First-principles data

Crystal; Space group; Case; Theory; Remark; Result
Au2K6SeS3; R3, No. 146; -; r2SCAN+D3(BJ)-ATM; -; m_e* 0.50 m₀
ZnMgO2; P4/mmm, No. 123; uniaxial [110] strain of +0.5%; LDA; -; "energy relative to the unstrained structure 0.132 meV per atom; σ (uniaxial, tension positive) 1.095 GPa"
AgHS; Aem2, No. 39; -1.5% (100) biaxial strain; PET-OMat-S+D3(BJ) (machine-learned potential); -; lowest optical phonon frequency at Γ (imaginary shown as negative) 39.38 cm⁻¹
Al2Ga2N3As; Pm, No. 6; -; LDA; doubtful: it includes the strain energy of another functional's geometry; ΔH_f -0.8 eV per atom
Ti3WIn2; P4/mmm; -; r2SCAN-L; -; theoretical bandgap 0.0 eV
Ti3S5Se; Cm; on the lattice of Ge3S5Se; HISS+SOC; -; theoretical direct gap E_g,dir 0.948 eV
In2BaO4; Fd-3m, No. 227; under 4.5 GPa; PBEsol; without LO-TO splitting; highest-frequency Γ mode without LO–TO splitting 605 cm⁻¹
Zn3CaO4; P-4m2, No. 115; -; LDA; -; ΔH_f -2.0 eV per atom